Q: What does HSEsol give for the Mo<sub>Nb</sub> defect (site 3 of 3) in intermetallic Ta<sub>7</sub>Nb<sub>5</sub> (space group Cmmm, #65) (1 in 10)?
A: The density of states N(E) averaged over approximately E<sub>F</sub> ± 0.4 eV is 1.099 states/eV per atom.

Task: estimate the optB88-vdW result for the In<sub>Nb</sub> defect in A15 Nb<sub>3</sub>Te (1 in 24) (remark: doubtful: it includes the strain energy of another functional's geometry).
Answer: substitution energy E<sub>sub</sub> 2.0 eV

Q: What does r²SCAN+rVV10 give for Cu substituting for Fe in SrFe2P4 (space group I4/mmm) (1 in 8) (remark: doubtful: the average over energy may be far from the value at the Fermi level itself, and can even change the other way)?
A: The density of states N(E) averaged over approximately E<sub>F</sub> ± 0.4 eV is 0.530 states/eV per atom.

Q: What does WC give for the (100) ordered Hg<sub>0.2</sub>Zn<sub>0.8</sub>Te surface (space group I-4m2, #119) (8.7 Å film)?
A: The electron affinity (EA) is 3.5 eV.

Task: estimate the HSE06 hybrid DFT result for the (100) surface of hafnium cobalt arsenide (HfCo<sub>4</sub>As<sub>2</sub>) (space group P4<sub>2</sub>/mnm, #136) (3.5 Å film) (remark: doubtful: it includes the strain energy of another functional's geometry).
Answer: surface energy 1.5 J m⁻²

Task: estimate the r2SCAN meta-GGA result for the (010) surface of UCdO4 (space group Cmmm) (14.1 Å film).
Answer: electron affinity (EA) 4.9 eV

Task: estimate the PET-OMAD-S (machine-learned potential) result for tantalum titanium carbide (Ta<sub>3</sub>TiC<sub>4</sub>) (space group I4/mmm, #139).
Answer: volume 11 Å³ per atom

Task: estimate the DFT (PBEsol) result for intermetallic Ti<sub>2</sub>NiAu (space group P4mm, #99).
Answer: lowest optical-branch frequency at the BZ center (negative for an imaginary mode) 129.4 cm⁻¹